Relaxed structures from a DFT study of an N vacancy near the interface of SiO2 on GaN(1-100)

They can include metastable forms and reference structures, such as a clean host or a free molecule. Learned potentials proposed many of the starting structures, and made any amorphous part.

A periodic cell (Ga160H8N159O140Si70, charge +3), relaxed in HSE06:
537
Lattice="12.7344 10.3688 0 -12.7344 10.3688 0 -0.7418 0.9081 25.2844" pbc="T T T"
N -1.843 15.069 0.432
N -1.858 4.683 0.485
Ga -1.838 2.703 0.608
N 4.569 4.832 0.618
Ga 1.391 8.04 0.607
N 10.851 9.876 0.631
N -11.273 10.018 0.606
N 1.453 10.028 0.601
Ga -1.834 13.098 0.608
N 4.571 15.187 0.635
Ga 1.391 18.399 0.623
Ga 1.398 2.78 0.673
N -5.028 4.61 0.722
N 1.386 4.737 0.669
Ga -1.804 7.927 0.654
Ga -5.002 8.013 0.7
Ga 7.736 8.004 0.697
N -1.893 9.884 0.671
Ga 1.398 13.158 0.682
N -5.023 14.975 0.699
N 1.39 15.109 0.674
Ga -1.805 18.292 0.654
Ga -8.191 8.038 0.783
Ga 4.548 8.05 0.801
N -8.118 9.997 0.818
N 4.615 10.004 0.833
Ga -8.145 13.242 0.792
Ga 4.587 13.233 0.803
N -5.042 9.981 0.905
N 7.692 9.969 0.911
Ga -5.007 13.061 0.937
Ga 7.725 13.056 0.944
Ga -0.217 0.226 1.489
Ga -0.251 5.418 1.486
Ga -0.22 10.607 1.501
Ga -3.401 15.728 1.547
Ga -0.254 15.789 1.477
N -0.225 2.176 1.573
Ga -3.411 5.361 1.578
Ga 6.165 5.42 1.642
Ga 2.965 5.473 1.581
N -3.396 7.309 1.633
N -0.187 7.373 1.59
N -0.226 12.555 1.581
Ga 2.964 15.84 1.591
N -3.394 17.675 1.631
N -0.19 17.74 1.597
Ga -6.578 5.422 1.657
N -6.584 7.364 1.683
N 2.917 7.415 1.669
N 6.155 7.361 1.683
Ga -9.749 10.643 1.684
Ga -3.399 10.58 1.731
Ga 2.979 10.646 1.688
Ga 9.344 10.568 1.713
N -3.338 12.524 1.732
N 9.395 12.513 1.731
N -9.757 12.595 1.675
N 2.974 12.595 1.685
N 2.923 17.781 1.677
Ga -6.597 10.63 1.827
Ga 6.143 10.629 1.834
N -6.628 12.57 1.828
N 6.107 12.567 1.835
Ga -0.224 2.82 3.408
N -3.394 4.773 3.439
N -0.229 4.785 3.359
N 2.972 4.81 3.427
Ga -0.205 8.012 3.419
N -0.211 9.975 3.383
Ga -0.227 13.196 3.416
N -3.388 15.146 3.424
N -0.232 15.157 3.358
N 2.965 15.179 3.437
Ga -0.207 18.377 3.425
N -0.21 20.341 3.374
Ga -3.367 2.818 3.519
Ga 2.966 2.853 3.49
Ga -9.793 8.026 3.498
Ga -6.584 8.002 3.515
Ga -3.389 7.977 3.464
Ga 2.94 8.025 3.492
Ga 6.159 7.999 3.513
Ga 9.35 7.971 3.462
N -3.389 9.933 3.536
N 9.351 9.929 3.523
N -9.769 9.983 3.498
N 2.96 9.983 3.5
Ga -3.368 13.195 3.521
Ga 2.961 13.224 3.498
N -6.581 15.17 3.488
N 6.144 15.172 3.5
N 6.146 9.948 3.611
N -6.59 9.951 3.608
Ga -6.588 13.222 3.597
Ga 6.144 13.222 3.602
Ga -1.79 5.424 4.339
Ga 1.357 5.433 4.326
Ga -1.792 15.794 4.344
Ga 1.348 15.804 4.336
N -1.774 2.184 4.408
N 1.357 2.209 4.374
Ga -4.976 5.428 4.386
Ga 4.549 5.445 4.384
N -8.197 7.393 4.43
N -4.978 7.372 4.42
N -1.781 7.375 4.389
N 1.353 7.385 4.409
N 4.539 7.391 4.415
N 7.761 7.371 4.42
Ga -11.383 10.621 4.36
Ga -4.973 10.604 4.448
Ga -1.776 10.601 4.377
Ga 1.35 10.625 4.365
Ga 4.538 10.621 4.445
Ga 7.768 10.599 4.442
Ga 10.961 10.595 4.371
N -1.776 12.556 4.418
N 1.353 12.58 4.386
N 7.769 12.559 4.447
Ga -4.968 15.795 4.382
Ga 4.538 15.817 4.395
N -1.78 17.743 4.394
N 1.354 17.755 4.415
Ga -8.198 10.621 4.45
N -8.2 12.575 4.454
N -4.964 12.562 4.452
N 4.531 12.575 4.457
Ga -1.792 2.84 6.222
Ga 1.366 2.846 6.202
N -4.981 4.798 6.234
N -1.796 4.799 6.198
N 1.371 4.803 6.184
N 4.565 4.807 6.229
Ga -4.984 8.026 6.245
Ga -1.782 8.024 6.219
Ga 1.373 8.031 6.233
Ga 4.553 8.029 6.244
Ga 7.76 8.022 6.247
N -11.368 9.987 6.21
N -1.787 9.978 6.232
N 1.366 9.988 6.219
N 10.949 9.976 6.222
Ga -1.795 13.216 6.234
Ga 1.36 13.221 6.213
N -4.97 15.168 6.233
N -1.798 15.169 6.207
N 1.359 15.175 6.199
N 4.548 15.178 6.241
Ga -1.782 18.391 6.227
Ga 1.366 18.401 6.242
Ga -8.193 8.033 6.261
N -8.19 9.982 6.277
N -4.98 9.976 6.282
N 4.545 9.98 6.269
N 7.758 9.974 6.274
Ga -8.181 13.222 6.262
Ga -4.971 13.216 6.265
Ga 4.549 13.224 6.261
Ga 7.763 13.211 6.258
N -0.213 2.21 7.149
Ga -6.582 5.447 7.128
Ga -3.381 5.439 7.12
Ga -0.207 5.444 7.112
Ga 2.961 5.446 7.112
Ga -3.378 10.628 7.143
Ga -0.208 10.628 7.142
Ga 2.953 10.63 7.141
Ga 6.15 10.622 7.146
Ga 9.362 10.62 7.143
N -9.785 12.581 7.144
N 2.949 12.583 7.149
Ga -6.568 15.813 7.136
Ga -3.378 15.81 7.147
Ga -0.22 15.816 7.143
Ga 2.942 15.821 7.132
Ga -0.207 20.99 7.143
N -6.586 7.396 7.175
N -3.374 7.391 7.153
N -0.202 7.398 7.198
N 2.958 7.4 7.181
N 6.148 7.395 7.162
Ga -9.791 10.627 7.15
Ga -6.589 10.627 7.156
N -6.573 12.581 7.168
N -3.379 12.58 7.191
N -0.216 12.58 7.167
N 6.159 12.581 7.16
N 9.356 12.58 7.175
N -3.37 17.761 7.16
N -0.202 17.767 7.207
N 2.948 17.772 7.203
Ga -0.215 2.853 8.961
N -3.382 4.813 8.982
N -0.205 4.818 8.969
N 2.971 4.816 8.952
Ga -6.599 8.047 8.999
Ga -3.37 8.047 8.964
Ga -0.175 8.042 9.031
Ga 2.981 8.044 9.013
Ga 6.148 8.04 8.989
N -9.784 9.998 8.99
N -6.589 9.992 8.994
N -3.388 9.999 8.998
N -0.206 9.995 9.003
N 2.968 9.993 8.985
N 6.143 9.992 8.98
N 9.35 10.002 8.986
Ga -9.771 13.226 8.956
Ga -6.571 13.237 8.985
Ga -3.396 13.238 9.014
Ga -0.221 13.241 8.978
Ga 2.968 13.237 8.955
Ga 6.163 13.229 8.973
Ga 9.344 13.223 8.997
N -6.558 15.188 8.985
N -3.377 15.183 9.003
N -0.223 15.192 9.003
N 2.944 15.192 8.981
N 6.154 15.186 8.979
Ga -3.367 18.413 8.981
Ga -0.188 18.417 9.048
Ga 2.945 18.423 9.044
N -0.208 20.364 8.987
N -1.799 2.234 9.929
N 1.368 2.206 9.862
Ga -4.988 5.442 9.857
Ga -1.784 5.453 9.861
Ga 1.396 5.478 9.86
Ga 4.569 5.465 9.858
N -4.958 7.394 9.883
N -1.793 7.409 9.95
N 7.762 7.393 9.862
Ga -11.361 10.607 9.928
Ga -8.194 10.628 9.895
Ga 1.405 10.622 9.882
Ga 4.559 10.625 9.898
Ga 7.735 10.649 9.858
Ga 10.943 10.632 9.893
Ga -5.005 10.665 9.869
Ga -1.806 10.654 9.864
N -8.17 12.585 9.87
N 1.377 12.579 9.87
N 4.57 12.586 9.87
N 7.742 12.614 9.941
Ga -4.967 15.809 9.924
Ga -1.806 15.83 9.948
Ga 4.547 15.842 9.862
Ga 1.361 15.871 9.908
N -8.192 7.421 9.972
N 1.423 7.429 10.028
N 4.553 7.419 9.972
N -4.993 12.611 9.959
N -1.799 12.601 9.957
N -1.785 17.778 9.961
N 1.392 17.81 10.085
Ga 1.382 2.886 11.632
Ga -4.976 8.102 11.647
Ga 7.76 8.072 11.64
Ga 1.427 13.329 11.62
N 4.572 4.832 11.666
N 1.39 4.856 11.674
N -8.213 10.003 11.722
N -4.999 10.025 11.689
N 4.523 9.996 11.729
N 7.707 10.021 11.667
N 10.943 10.001 11.72
Ga -8.182 13.244 11.665
Ga 4.573 13.252 11.659
N 4.565 15.21 11.676
N 1.357 15.265 11.736
Ga -1.794 2.855 11.751
N -4.961 4.816 11.758
N -1.809 4.835 11.758
Ga -8.19 8.073 11.816
Ga -1.743 8.061 11.759
Ga 4.582 8.055 11.826
N -11.364 9.982 11.767
N -1.777 9.993 11.76
N 1.391 9.951 11.773
Ga 7.717 13.215 11.789
Ga -5.028 13.252 11.809
Ga -1.811 13.313 11.768
N -4.951 15.187 11.789
N -1.831 15.235 11.818
Ga -1.787 18.415 11.782
Ga 1.473 8.017 11.923
Ga 1.386 18.427 12.013
Ga -3.391 5.573 12.446
Ga -0.18 10.749 12.368
N -9.789 12.638 12.535
N 2.974 12.64 12.525
N -0.182 2.213 12.639
Ga -0.164 5.396 12.641
Ga 3.005 5.43 12.625
O -0.188 7.313 12.582
N -6.496 7.383 12.581
N 6.236 7.369 12.609
Ga 9.316 10.606 12.576
Ga -3.423 10.662 12.6
N -0.137 12.611 12.579
N 9.339 12.558 12.63
Ga -6.586 15.778 12.649
Ga 2.985 15.843 12.643
Ga 6.129 15.805 12.631
N -3.344 7.469 12.748
Ga -6.623 10.598 12.658
Ga 6.133 10.577 12.669
Ga -9.784 10.654 12.724
Ga 2.989 10.666 12.732
N -6.642 12.548 12.729
N -3.388 12.577 12.651
N 6.116 12.557 12.736
N -3.432 17.848 12.655
Ga -0.215 20.964 12.692
Ga -0.224 15.785 12.79
Ga -3.415 15.872 12.808
N -0.257 17.747 12.944
N 3.065 7.391 13.079
N 3.076 17.793 13.084
H 9.367 12.789 13.621
H -3.373 12.86 13.631
O 2.888 4.506 14.147
O 2.941 14.872 14.142
O -0.188 4.461 14.2
Si -6.451 8.005 14.222
O -6.67 9.578 14.174
O 6.045 9.566 14.189
O -3.525 9.835 14.194
O 9.126 9.828 14.183
H -9.857 10.322 14.21
H 2.832 10.326 14.209
Si -9.841 13.288 14.17
Si 2.949 13.293 14.16
O -6.742 14.812 14.179
O 6.109 14.846 14.173
Si 0.022 2.871 14.251
Si 6.333 7.995 14.257
Si -3.618 8.267 14.33
Si 0.087 13.133 14.252
Si -6.973 13.245 14.341
Si 5.814 13.286 14.33
O -0.225 14.693 14.268
Si -3.551 18.601 14.262
O -0.29 20.071 14.283
Si -0.621 18.526 14.542
O -3.369 15.508 14.588
O 1.482 2.406 14.792
O 1.57 12.727 14.786
O -8.465 12.776 14.828
O 4.335 12.798 14.819
O -7.589 7.085 14.891
O 5.16 7.085 14.92
Si 3.584 7.485 14.874
O -5.005 7.635 14.868
O 7.791 7.659 14.895
Si 3.575 17.89 14.873
O -0.909 12.113 15.024
O -2.164 18.185 14.952
O -1.131 2.129 15.122
O -2.635 5.266 15.282
O -2.491 7.891 15.427
O -6.052 12.559 15.443
O 6.745 12.675 15.47
O -9.049 8.935 15.696
O 3.657 8.922 15.655
O 2.771 16.854 15.803
O 0.133 17.886 15.804
O 2.752 6.497 15.862
Si -1.964 6.552 16.041
Si -3.402 15.032 16.119
O -2.507 13.69 16.225
O -0.437 6.7 16.373
Si -1.433 12.559 16.498
O -4.862 14.535 16.575
Si -1.216 2.089 16.728
O -4.612 4.1 16.717
Si -3.108 4.502 16.671
Si 7.319 13.042 16.913
Si -5.5 13.096 16.864
O -2.073 3.426 17.134
O 8.284 11.803 17.136
Si -8.827 9.127 17.313
Si 3.922 9.148 17.256
O -2.045 11.284 17.267
O -4.584 11.842 17.254
O -0.178 13.175 17.292
O -2.935 16.041 17.285
O 0.232 2.275 17.351
O 0.53 8.947 17.416
O 10.765 11.195 17.352
Si 2.747 16.772 17.438
Si 0.072 18.015 17.431
O -2.727 5.957 17.516
Si 2.861 6.373 17.498
O 2.813 10.272 17.629
Si 0.147 7.421 17.734
O -9.93 10.237 17.718
O 0.377 19.579 17.728
O -9.068 7.642 17.926
O 3.69 7.687 17.936
O 5.314 9.612 17.95
O 1.221 16.981 17.923
O -7.44 9.588 18.035
O 3.505 5.032 18.113
O 1.371 6.484 18.139
O -6.514 13.369 18.07
O 3.354 15.416 18.064
Si 9.376 11.309 18.189
Si -3.378 11.412 18.189
O 6.382 13.345 18.155
O -1.283 17.692 18.22
Si 1.432 9.919 18.379
Si -11.228 9.915 18.628
Si -2.587 16.839 18.642
O -1.081 7.406 18.797
O 8.974 9.908 18.769
O -3.682 9.993 18.845
O 0.645 11.227 18.815
Si 0.402 12.821 18.759
Si 0.562 2.353 18.941
O 1.745 13.615 18.986
O 1.651 3.483 19.099
Si -2.443 6.631 19.116
O -3.838 17.766 19.084
Si 3.132 4.005 19.336
O -3.749 7.492 19.348
O 9.471 12.477 19.31
O -3.157 12.6 19.258
Si 3.093 14.386 19.297
O -11.705 11.253 19.381
O -8.603 13.125 19.431
Si -7.008 12.933 19.535
O 4.236 13.27 19.464
O 1.787 8.993 19.63
Si 5.627 9.794 19.563
Si -7.108 9.868 19.624
Si 5.785 12.891 19.594
O 1.931 19.19 19.705
O -0.743 2.817 19.753
Si 8.527 8.779 19.821
O 6.046 11.33 19.795
O -6.643 11.397 19.816
Si -4.195 8.949 19.949
O -0.652 13.258 19.88
O 6.912 8.901 20.025
O -2.257 15.961 19.978
O -5.804 8.988 20.086
O -2.225 5.497 20.197
Si -2.087 2.238 20.424
O 4.274 9.549 20.438
Si -2.065 12.748 20.451
O -8.423 9.642 20.553
O -6.352 13.799 20.738
O 2.985 15.147 20.711
O 3.148 4.694 20.78
Si 2.888 8.764 20.788
O 3.304 7.229 20.863
Si -9.751 8.756 20.912
O 10.947 11.108 20.873
O 6.493 13.612 20.858
O -1.84 11.263 20.998
O 3.549 17.649 21.052
O 5.493 5.838 21.214
O 9.422 8.982 21.175
O -4.551 15.677 21.164
O 5.468 15.961 21.198
O -4.529 5.157 21.252
O -3.337 9.141 21.308
Si -2.954 15.427 21.351
O -2.602 3.298 21.526
Si -2.958 4.871 21.528
Si 3.894 5.902 21.509
O -2.633 13.842 21.478
Si -6.037 15.164 21.544
Si 3.89 16.185 21.538
Si 6.707 15.014 21.626
O -0.692 8.966 21.804
O -0.681 19.255 21.826
Si -2.031 20.164 21.788
Si -2.011 9.92 21.862
O 2.046 9.145 22.096
O -10.678 9.129 22.164
O -2.38 16.098 22.738
Si 0.589 9.281 22.793
Si 0.579 19.608 22.821
O -2.38 5.559 22.884
O 3.488 5.817 23.081
O -12.438 10.823 23.138
O 0.323 10.867 23.103
O 3.502 16.064 23.116
O 6.694 15.016 23.239
O -6.038 15.05 23.164
O 10.483 10.417 23.253
O -2.182 10.418 23.374
O -4.518 11.036 23.836
O 8.197 11.023 23.827
O -10.113 11.251 23.841
O -7.308 11.067 23.889
O 5.419 11.056 23.895
O 2.624 11.245 23.852
O -4.459 6.582 23.959
O -4.459 16.963 23.951
O -7.112 6.802 24.121
O 5.632 6.816 24.133
Si -2.856 16.82 24.119
Si -2.865 6.411 24.191
O 0.574 8.427 24.153
O 0.564 18.755 24.183
Si -5.838 5.854 24.285
Si -2.996 11.405 24.32
Si 9.732 11.385 24.272
Si -11.648 11.631 24.262
Si 1.091 11.649 24.262
Si -5.834 16.22 24.253
O -2.664 2.581 24.371
O 0.765 2.823 24.361
Si 4.04 6.623 24.358
O -2.283 7.871 24.39
O -2.65 12.965 24.385
O 0.781 13.209 24.368
Si 4.033 16.947 24.361
O -2.295 18.282 24.374
O -9.273 8.052 24.513
O 3.479 8.1 24.517
H -5.694 8.713 24.471
H 7.045 8.718 24.468
Si -5.876 11.533 24.546
Si -8.71 11.662 24.495
Si 4.024 11.657 24.507
O 4.07 13.249 24.548
O -8.665 13.254 24.539
Si 6.851 11.515 24.554
O -5.782 13.104 24.661
O 6.949 13.084 24.678
H 0.669 5.987 24.99
H 0.676 16.361 24.996
